First-principles data

| Compound | System | Method | Result |
|---|---|---|---|
| an isolated pair of neutral Ti and Sb atoms | lowest electronic state found, spin-unrestricted | scalar-relativistic r2SCAN | expectation value of the total spin-squared operator S² at r = 2 Å 0.79; expectation value of the total spin-squared operator S² at r = 2.2 Å 1.02; expectation value of the total spin-squared operator S² at r = 2.4 Å 1.59 |
| isolated neutral Cu–Rb atom pair | lowest-energy state found, separate α and β spatial orbitals | scalar-relativistic r2SCAN | expectation value of the total spin-squared operator S² at r = 2 Å 0.00; expectation value of the total spin-squared operator S² at r = 2.2 Å 0.00; expectation value of the total spin-squared operator S² at r = 2.4 Å 0.00 |
| an isolated pair of neutral Kr and Ba atoms | lowest electronic state found, spin-unrestricted | scalar-relativistic r2SCAN | expectation value of the total spin-squared operator S² at r = 1.4 Å 2.39; expectation value of the total spin-squared operator S² at r = 1.5 Å 2.00; expectation value of the total spin-squared operator S² at r = 1.6 Å 2.00; expectation value of the total spin-squared operator S² at r = 1.8 Å 0.00; expectation value of the total spin-squared operator S² at r = 2 Å 0.00; expectation value of the total spin-squared operator S² at r = 2.2 Å 0.00 |
| isolated neutral Mo–Ir atom pair | lowest-energy state found, separate α and β spatial orbitals | scalar-relativistic r2SCAN | expectation value of the total spin-squared operator S² at r = 1.4 Å 3.76; expectation value of the total spin-squared operator S² at r = 1.5 Å 3.76; expectation value of the total spin-squared operator S² at r = 1.6 Å 3.77; expectation value of the total spin-squared operator S² at r = 1.8 Å 3.78; expectation value of the total spin-squared operator S² at r = 2 Å 3.81 |
| isolated neutral N–K atom pair | lowest-energy state found, separate α and β spatial orbitals | scalar-relativistic r2SCAN | expectation value of the total spin-squared operator S² at r = 1.4 Å 0.00; expectation value of the total spin-squared operator S² at r = 1.5 Å 0.00; expectation value of the total spin-squared operator S² at r = 1.6 Å 0.00; expectation value of the total spin-squared operator S² at r = 1.8 Å 2.01; expectation value of the total spin-squared operator S² at r = 2 Å 2.01; expectation value of the total spin-squared operator S² at r = 2.2 Å 2.02 |
| isolated neutral Ar–Se atom pair | lowest-energy state found, separate α and β spatial orbitals | scalar-relativistic r2SCAN | expectation value of the total spin-squared operator S² at r = 0.5 Å 6.01; expectation value of the total spin-squared operator S² at r = 0.6 Å 6.01; expectation value of the total spin-squared operator S² at r = 0.7 Å 6.01; expectation value of the total spin-squared operator S² at r = 0.8 Å 0.00; expectation value of the total spin-squared operator S² at r = 0.9 Å 0.00; expectation value of the total spin-squared operator S² at r = 1 Å 0.00 |
| an isolated pair of neutral Co and Tl atoms | lowest electronic state found, spin-unrestricted | scalar-relativistic r2SCAN | expectation value of the total spin-squared operator S² at r = 2.4 Å 2.14 |
| isolated neutral Rb–Sn atom pair | lowest-energy state found, separate α and β spatial orbitals | scalar-relativistic r2SCAN | expectation value of the total spin-squared operator S² at r = 2.2 Å 0.76; expectation value of the total spin-squared operator S² at r = 2.4 Å 3.75; expectation value of the total spin-squared operator S² at r = 2.6 Å 3.75; expectation value of the total spin-squared operator S² at r = 2.8 Å 3.75 |
| isolated neutral Sn–Bi atom pair | lowest-energy state found, separate α and β spatial orbitals | scalar-relativistic r2SCAN | expectation value of the total spin-squared operator S² at r = 0.9 Å 1.25; expectation value of the total spin-squared operator S² at r = 1 Å 0.76; expectation value of the total spin-squared operator S² at r = 1.1 Å 0.75; expectation value of the total spin-squared operator S² at r = 1.2 Å 0.75; expectation value of the total spin-squared operator S² at r = 1.3 Å 0.75; expectation value of the total spin-squared operator S² at r = 1.4 Å 0.75 |
| an isolated pair of neutral Ni and Lu atoms | lowest electronic state found, spin-unrestricted | scalar-relativistic r2SCAN | expectation value of the total spin-squared operator S² at r = 0.7 Å 3.75; expectation value of the total spin-squared operator S² at r = 0.8 Å 3.76; expectation value of the total spin-squared operator S² at r = 0.9 Å 0.79; expectation value of the total spin-squared operator S² at r = 1 Å 0.80; expectation value of the total spin-squared operator S² at r = 1.1 Å 0.82; expectation value of the total spin-squared operator S² at r = 1.2 Å 0.85 |
| isolated neutral Mg–Mo atom pair | lowest-energy state found, separate α and β spatial orbitals | scalar-relativistic r2SCAN | expectation value of the total spin-squared operator S² at r = 0.5 Å 2.36; expectation value of the total spin-squared operator S² at r = 0.6 Å 2.28; expectation value of the total spin-squared operator S² at r = 0.7 Å 2.25; expectation value of the total spin-squared operator S² at r = 0.8 Å 2.02; expectation value of the total spin-squared operator S² at r = 0.9 Å 2.03; expectation value of the total spin-squared operator S² at r = 1 Å 2.02 |
| an isolated pair of neutral Ge and Ru atoms | lowest electronic state found, spin-unrestricted | scalar-relativistic r2SCAN | expectation value of the total spin-squared operator S² at r = 0.7 Å 0.00; expectation value of the total spin-squared operator S² at r = 0.8 Å 0.00; expectation value of the total spin-squared operator S² at r = 0.9 Å 0.00; expectation value of the total spin-squared operator S² at r = 1 Å 0.00; expectation value of the total spin-squared operator S² at r = 1.1 Å 0.00; expectation value of the total spin-squared operator S² at r = 1.2 Å 0.02 |
| isolated neutral K–Mn atom pair | lowest-energy state found, separate α and β spatial orbitals | scalar-relativistic r2SCAN | expectation value of the total spin-squared operator S² at r = 3 Å 6.66; expectation value of the total spin-squared operator S² at r = 3.25 Å 12.03 |
| an isolated pair of neutral P and Hf atoms | lowest electronic state found, spin-unrestricted | scalar-relativistic r2SCAN | expectation value of the total spin-squared operator S² at r = 0.25 Å 0.77; expectation value of the total spin-squared operator S² at r = 0.3 Å 0.77; expectation value of the total spin-squared operator S² at r = 0.35 Å 0.76; expectation value of the total spin-squared operator S² at r = 0.4 Å 0.75; expectation value of the total spin-squared operator S² at r = 0.45 Å 0.75; expectation value of the total spin-squared operator S² at r = 0.5 Å 0.75 |
| an isolated pair of neutral Mg and Mn atoms | lowest electronic state found, spin-unrestricted | scalar-relativistic r2SCAN | expectation value of the total spin-squared operator S² at r = 0.45 Å 0.77; expectation value of the total spin-squared operator S² at r = 0.5 Å 0.77; expectation value of the total spin-squared operator S² at r = 0.6 Å 0.76; expectation value of the total spin-squared operator S² at r = 0.7 Å 0.77; expectation value of the total spin-squared operator S² at r = 0.8 Å 0.91; expectation value of the total spin-squared operator S² at r = 0.9 Å 1.00 |
| isolated neutral Sc–Os atom pair | lowest-energy state found, separate α and β spatial orbitals | scalar-relativistic r2SCAN | expectation value of the total spin-squared operator S² at r = 1.3 Å 0.76; expectation value of the total spin-squared operator S² at r = 1.4 Å 0.76; expectation value of the total spin-squared operator S² at r = 1.5 Å 0.76; expectation value of the total spin-squared operator S² at r = 1.6 Å 0.76; expectation value of the total spin-squared operator S² at r = 1.8 Å 0.78; expectation value of the total spin-squared operator S² at r = 2 Å 0.81 |
| an isolated pair of neutral N and Ar atoms | lowest electronic state found, spin-unrestricted | scalar-relativistic r2SCAN | expectation value of the total spin-squared operator S² at r = 0.35 Å 0.75; expectation value of the total spin-squared operator S² at r = 0.4 Å 0.75; expectation value of the total spin-squared operator S² at r = 0.45 Å 0.75; expectation value of the total spin-squared operator S² at r = 0.5 Å 0.75; expectation value of the total spin-squared operator S² at r = 0.6 Å 0.76; expectation value of the total spin-squared operator S² at r = 0.7 Å 0.76 |
| isolated neutral Rb–Au atom pair | lowest-energy state found, separate α and β spatial orbitals | scalar-relativistic r2SCAN | expectation value of the total spin-squared operator S² at r = 2.4 Å 0.00 |
| an isolated pair of neutral He and Ga atoms | lowest electronic state found, spin-unrestricted | scalar-relativistic r2SCAN | expectation value of the total spin-squared operator S² at r = 2.2 Å 0.76; expectation value of the total spin-squared operator S² at r = 2.4 Å 0.76; expectation value of the total spin-squared operator S² at r = 2.6 Å 0.76; expectation value of the total spin-squared operator S² at r = 2.8 Å 0.76 |
| isolated neutral B–Pd atom pair | lowest-energy state found, separate α and β spatial orbitals | scalar-relativistic r2SCAN | expectation value of the total spin-squared operator S² at r = 1.5 Å 0.76 |
| isolated neutral Ar–Y atom pair | lowest-energy state found, separate α and β spatial orbitals | scalar-relativistic r2SCAN | expectation value of the total spin-squared operator S² at r = 0.25 Å 0.78; expectation value of the total spin-squared operator S² at r = 0.3 Å 0.79; expectation value of the total spin-squared operator S² at r = 0.35 Å 0.81; expectation value of the total spin-squared operator S² at r = 0.4 Å 0.75; expectation value of the total spin-squared operator S² at r = 0.45 Å 0.75; expectation value of the total spin-squared operator S² at r = 0.5 Å 0.75 |
| isolated neutral Ag–Bi atom pair | lowest-energy state found, separate α and β spatial orbitals | scalar-relativistic r2SCAN | expectation value of the total spin-squared operator S² at r = 0.4 Å 0.00; expectation value of the total spin-squared operator S² at r = 0.45 Å 0.00; expectation value of the total spin-squared operator S² at r = 0.5 Å 0.00; expectation value of the total spin-squared operator S² at r = 0.6 Å 2.03; expectation value of the total spin-squared operator S² at r = 0.7 Å 0.00; expectation value of the total spin-squared operator S² at r = 0.8 Å 0.00 |
| isolated neutral Cu–Sn atom pair | lowest-energy state found, separate α and β spatial orbitals | scalar-relativistic r2SCAN | expectation value of the total spin-squared operator S² at r = 1.3 Å 3.76; expectation value of the total spin-squared operator S² at r = 1.4 Å 3.76; expectation value of the total spin-squared operator S² at r = 1.5 Å 3.76; expectation value of the total spin-squared operator S² at r = 1.6 Å 0.76; expectation value of the total spin-squared operator S² at r = 1.8 Å 0.76; expectation value of the total spin-squared operator S² at r = 2 Å 0.76 |
| an isolated pair of neutral Ag and Lu atoms | lowest electronic state found, spin-unrestricted | scalar-relativistic r2SCAN | expectation value of the total spin-squared operator S² at r = 0.9 Å 2.02; expectation value of the total spin-squared operator S² at r = 1 Å 2.02; expectation value of the total spin-squared operator S² at r = 1.1 Å 2.01; expectation value of the total spin-squared operator S² at r = 1.2 Å 2.03; expectation value of the total spin-squared operator S² at r = 1.3 Å 2.07; expectation value of the total spin-squared operator S² at r = 1.4 Å 2.01 |